DFT results

Within revPBE, the (110) surface of Nb [Im-3m] (11.7 Å film) is found to have an average DOS within approximately ±0.2 eV of the Fermi level of 1.432 states/eV per atom.
Within LDA, a Mn2ZnS3(001) slab [No. 71] (thickness t = 21.4 Å) (remark: not the ground state) is found to have an average DOS within approximately ±0.2 eV of the Fermi level of 0.484 states/eV per atom, a spin polarisation in the vicinity of the Fermi level of -13.69 % and a largest local magnetic moment (spin contribution) of 4.521 Bohr magnetons.
Within LDA, a (001)-oriented slab of VW2 (~13 Å thick ({110} of the parent cubic lattice), outermost W replaced by Cr) is found to have an average DOS within approximately ±0.2 eV of the Fermi level of 0.877 states/eV per atom.
Within PBE, the (0001) surface of hcp Rh [P63/mmc] (4.4 Å film) is found to have an average DOS within approximately ±0.2 eV of the Fermi level of 2.010 states/eV per atom.
Within r2SCAN, a ZrTiSi4(001) slab [No. 12] (thickness t = 21.7 Å) is found to have an average DOS within approximately ±0.2 eV of the Fermi level of 0.223 states/eV per atom.
Within PBE, a fcc copper(110) slab (thickness t = 6.3 Å) (remark: doubtful) is found to have an average DOS within approximately ±0.2 eV of the Fermi level of 0.351 states/eV per atom.
a PtNiSi2(100) slab [No. 31] (thickness t = 7.0 Å) was studied in PBE, where its average DOS within approximately ±0.2 eV of the Fermi level equals 0.405 states/eV per atom.
Within PW91, a B19 TiPt(001) slab [No. 51] (thickness t = 9.6 Å) is found to have an average DOS within approximately ±0.2 eV of the Fermi level of 1.103 states/eV per atom.
Within PW91, the (001) face of WGe2 (tungsten digermanide) [No. 139] (thickness t = 4.1 Å) is found to have an average DOS within approximately ±0.2 eV of the Fermi level of 1.253 states/eV per atom.
The (10-10) surface of ZrTaN2 [P-3m1] (7.8 Å film) was studied in PBEsol, where its average DOS within approximately ±0.2 eV of the Fermi level equals 0.510 states/eV per atom.
a beta1-Cu3Al(110) slab [No. 225] (thickness t = 8.3 Å) was studied in r2SCAN, where its average DOS within approximately ±0.2 eV of the Fermi level equals 0.334 states/eV per atom.
a hexagonal close-packed elemental silver(0001) slab (thickness t = 11.7 Å) was studied in PBEsol (remark: doubtful), where its average DOS within approximately ±0.2 eV of the Fermi level equals 0.293 states/eV per atom.
Within r2SCAN, a sheet of MoTe2 [P21/m] (1 layer) is found to have an average DOS within approximately ±0.2 eV of the Fermi level of 0.224 states/eV per atom.
Within r2SCAN, In2GaSb3 [No. 156] (remark: doubtful) is found to have an average DOS within approximately ±0.2 eV of the Fermi level of 0.014 states/eV per atom.
a Nb3TiO8(010) slab [No. 65] (thickness t = 10.4 Å) was studied in r2SCAN, where its average DOS within approximately ±0.2 eV of the Fermi level equals 0.550 states/eV per atom.
MgAl7 [No. 166] was studied in PBEsol, where its average DOS within approximately ±0.2 eV of the Fermi level equals 0.380 states/eV per atom.